[DFT (r2SCAN)] Ba2PdCmO6 (space group Fm-3m): total magnetic moment = 6 μB per formula unit, volume magnetization μ_0M = 0.47 T, DOS spin polarization at E_F = 100 %
[DFT (r2SCAN)] CmPO4 (space group P21/c): total magnetic moment = 0.00 μB per formula unit
[r²SCAN+U] UCmO4 (space group R-3m): total magnetic moment = 0.00 μB per formula unit
[DFT (r2SCAN)] Cm2O3 (space group P-3m1): total magnetic moment = 0.00 μB per formula unit
[DFT (r2SCAN)] Cm2SeS (space group R-3m): total magnetic moment = 0.00 μB per formula unit
[DFT (r2SCAN)] BaCm2O4 (space group Pnma): total magnetic moment = 0.00 μB per formula unit
[DFT (r2SCAN)] RaZnCm2S5 (space group I4/mcm): total magnetic moment = 0.00 μB per formula unit
[r²SCAN+rVV10] BiCmI6 (space group C2): total magnetic moment = 7 μB per formula unit, volume magnetization μ_0M = 0.23 T